Compound  Case  Method  Remark  Result
*Rh(CH2CHCH2)2 + *O → *Rh(CH2CHCH2) + *CH2CH(CH2)O on Rh(100)  -  harmonic transition-state theory on r²SCAN+rVV10//rev-vdW-DF2  the same calculation in rev-vdW-DF2 missed its lab check on barriers; only an estimate, as no saddle converged  log10 of the forward rate coefficient in s⁻¹ per surface site at 200 °C, for unit coverages of the reactants -3.0; log10 of the forward rate coefficient in s⁻¹ per surface site at 300 °C, for unit coverages of the reactants -0.3; log10 of the forward rate coefficient in s⁻¹ per surface site at 400 °C, for unit coverages of the reactants 1.5; log10 of the backward rate constant in site⁻¹ s⁻¹ at 300 °C and unit coverages 7.5
reaction Mo((CH3)3CN)2(N(CH3)2)2* → Mo(CH3C(CH2)(CH3)N)((CH3)3CN)(N(CH3)2)2* + H* on Mo(321) precovered with 3.0 N(CH3)2 per nm²  supercell area of 1.67 nm²  harmonic transition-state theory on rev-vdW-DF2  this method missed its lab check on clean surfaces' barriers; the program warned about an electronic state; an adsorbed state may be short-lived; may be too fast, as any rise to the separated fragments isn't counted  lg(k_fwd/s⁻¹) at 200 °C 1.8; lg(k_fwd/s⁻¹) at 300 °C 2.5; lg(k_fwd/s⁻¹) at 400 °C 3.0
reaction Ru(cymene)(tmm)* + O* → Ru(cyclo[C(CH(CH3)2)CHCHC(CH2)CHCH])(tmm)* + OH* on Ru(0001) precovered with 7.5 O per nm²  1.59 nm² cell, cymene: p-cymene, tmm: trimethylenemethane  harmonic transition-state theory on optB88-vdW//rev-vdW-DF2  the same calculation in rev-vdW-DF2 missed its lab check on clean surfaces' barriers; may be too fast, as any rise to the separated fragments isn't counted  log10 of the forward rate coefficient in s⁻¹ per surface site at 200 °C, for unit coverages of the reactants -3.7; log10 of the forward rate coefficient in s⁻¹ per surface site at 300 °C, for unit coverages of the reactants -1.0; log10 of the forward rate coefficient in s⁻¹ per surface site at 400 °C, for unit coverages of the reactants 0.9
CHNH2* → CNH2* + H* on the Mo/Si-terminated (110) surface of tetragonal MoSi2  -  harmonic transition-state theory on rev-vdW-DF2  this method missed its lab check on barriers  lg(k_fwd/s⁻¹) at 200 °C 9.6; lg(k_fwd/s⁻¹) at 300 °C 10.2; lg(k_fwd/s⁻¹) at 400 °C 10.6; log10 of the backward rate constant in site⁻¹ s⁻¹ at 300 °C and unit coverages 6.1
reaction Ir(C2H4)2(acac)* → Ir(CH3C(O)CC(CH3)O)(C2H4)2* + H* on Ir(211) precovered with 7.7 CO per nm²  1.82 nm² cell, acac: acetylacetonate  harmonic transition-state theory on optB88-vdW//rev-vdW-DF2  the same calculation in rev-vdW-DF2 missed its lab check on clean surfaces' barriers; may be too fast, as any rise to the separated fragments isn't counted  lg(k_fwd/s⁻¹) at 200 °C 3.1; lg(k_fwd/s⁻¹) at 300 °C 4.8; lg(k_fwd/s⁻¹) at 400 °C 6.0; common logarithm of the reaction probability per surface collision from the gas phase at 300 °C, layer blocking not included -6.0